Calculated properties

[transition-state theory on optB88-vdW//r²SCAN+rVV10] bare (100) face of TiN, reaction NiCp2 → C10H9Ni* + H* (by C-H scission, with the H going to the surface's N; NiCp2 = bis(cyclopentadienyl)nickel), 10 Pa gas pressure, 1.16 nm² cell (remark: r2SCAN+rVV10 missed its lab check on sticking probabilities; a higher saddle may lie on the way; a lower path may exist; the adsorbed molecule has a nearly broken bond; with estimated vibrations): lg(k/s⁻¹) for the reaction starting from the adsorbed state, 250 °C = -2.2
[rev-vdW-DF2//r²SCAN+rVV10] bare W(110) surface, ZrCl4 adsorbed on a full inhibitor layer of aniline (bound by aniline → C6H6N* + ½ H2; 2.7 per nm²), less one molecule per cell,, lateral cell area: 1.48 nm² (remark: not checked against measurements): ΔE_ads for the molecularly adsorbed state (negative = stable) = -2.68 eV
[transition-state theory on optB88-vdW//r²SCAN+rVV10] amorphous SiO2 film surface with an areal OH density of 4.1/nm², reaction O-H* + Ru(EtCp)(NC4H4) → O-Ru(NC4H4)* + EtCpH (Ru(EtCp)(NC4H4) = (ethylcyclopentadienyl)(pyrrolyl)ruthenium), 10 Pa gas pressure, 1.45 nm² cell (remark: r2SCAN+rVV10 missed its lab check on sticking probabilities; a lower path may exist; an upper limit; one patch of a glass that a learned potential made; the adsorbed and transition states count from slightly different forms of the surface; the reference surface relaxed to a lower form; the slab has a lower form): lg(r_net / s⁻¹) per site, competing pathways excluded, T = 150 °C = -17.7, lg(r_net / s⁻¹) per site, competing pathways excluded, T = 250 °C = -10.9, lg(r_net / s⁻¹) per site, competing pathways excluded, T = 350 °C = -7.2, lg(r_net / s⁻¹) per site, competing pathways excluded, T = 450 °C = -5.6
[transition-state theory on HSE06-D3(BJ)//r²SCAN+rVV10] amorphous HfO2 film surface with an areal OH density of 6.7/nm², reaction HfCl4 → HfCl3* + Cl* at a full inhibitor layer of hexafluoroacetylacetone (enol) (bound by Hhfac + OH* → C5HO2F6* + H2O; 2.5 per nm²), less one molecule per cell,, 10 Pa gas pressure, 1.19 nm² cell (remark: not checked against measurements; one patch of a glass that a learned potential made; the product can fall back, so it assumes a further step that takes 1 s; the reference layer relaxed to a lower form; with estimated vibrations): lg(r_net / s⁻¹) per site, competing pathways excluded, T = 150 °C = 3.3, lg(r_net / s⁻¹) per site, competing pathways excluded, T = 250 °C = 2.7, lg(r_net / s⁻¹) per site, competing pathways excluded, T = 350 °C = 1.9
[r²SCAN+rVV10] bare Ru(0001) surface, reaction Si(NCO)4 → Si(NCO)3* + NCO*, lateral cell area: 1.01 nm²: dTS(Si–N) of the bond cleaved in the reaction = 2.09 Å, lower bound for the imaginary normal-mode frequency of the first-order saddle point = 109 cm-1, ΔZPE‡ relative to the separated reactants = -0.12 eV
[optB88-vdW//r²SCAN+rVV10] bare Cu(111) surface, reaction Ru(tmm)(CO)3 → Ru(CO)3* + tmm* (Ru(tmm)(CO)3 = tricarbonyl(trimethylenemethane)ruthenium) at a full inhibitor layer of 1,3-diisopropylimidazol-2-ylidene (bound by IiPr → IiPr*; 1.3 per nm²), lateral cell area: 1.48 nm² (remark: not checked against measurements; from a constrained structure, not a true saddle; the top may be a constrained point on the way into the layer): TS energy relative to separated reactants = 0.82 eV, ΔE‡ shift of the TS level by the inhibitor (inhibited − uninhibited, best site on each) = 0.92 eV
[rev-vdW-DF2//r²SCAN+rVV10] β-Si3N4(0001) surface with 6.0 Cl atoms and 6.0 NH groups per nm², reaction Cl* + RuO4 → RuO4Cl* (bound by one of its O in the place of that Cl), lateral cell area: 1.50 nm² (remark: not checked against measurements): ΔEr for forming the adsorbed products from the non-interacting reactants = 0.23 eV